First-principles data

crystal; symmetry; method; remark; result
tetragonal Sc4Mg3Fe; P4/mmm; DFT (r2SCAN); -; "electron occupation of the 3d subshell per scandium atom 2.0; occupied Sc 3d band center relative to the Fermi level -1.13 eV; electron occupation of the 3d subshell per iron atom 6.9; occupied Fe 3d band center relative to the Fermi level -1.80 eV"
monoclinic Li2SnBr4; C2/m; r2SCAN+rVV10; -; "electron occupation of the 5s subshell per tin atom 2.0; DOS-weighted average of E − E_VBM over occupied Sn 5s states -4.95 eV; electron occupation of the 5p subshell per tin atom 1.4; electron occupation of the 4p subshell per bromine atom 5.5; DOS-weighted average of E − E_VBM over occupied Br 4p states -2.36 eV"
hexagonal Zr3SnN2; P63/mmc; DFT (r2SCAN); -; "electron occupation of the 4d subshell per zirconium atom 2.7; occupied Zr 4d band center relative to the Fermi level -3.28 eV; electron occupation of the 5s subshell per tin atom 1.4; occupied Sn 5s band center relative to the Fermi level -7.94 eV; electron occupation of the 5p subshell per tin atom 2.7; occupied Sn 5p band center relative to the Fermi level -3.57 eV"
rhombohedral Sc4Rh2PtAu; R-3m; DFT (r2SCAN); -; "rigidity modulus 40.1 GPa; Young's modulus E 110 GPa; Poisson's ratio (μ) 0.37; ρ_calc 9.18 g/cc; incompressibility K 139 GPa; Ranganathan–Ostoja-Starzewski anisotropy index 0.39"
RbTlSiS3; C2/m; r2SCAN+rVV10; -; "shortest Si–S bond length 2.08 Å; shortest Tl–S bond length 2.94 Å; shortest Rb–S bond length 3.33 Å"
monoclinic Na3Ca2TaS6; C2/m; DFT (r2SCAN); -; computed band gap Eg 1.8 eV
HoMnGe; Pnma; DFT (r2SCAN); 4f moments left out; "volume dependence of the magnetic moment, ∂ln m/∂ln V 0.60; incompressibility K 83.6 GPa"
cubic Y2RuRh; Fm-3m; DFT (r2SCAN); -; "ε1 at 633 nm -4.2; absorptive part ε2 of the complex permittivity for 633 nm light 8.8"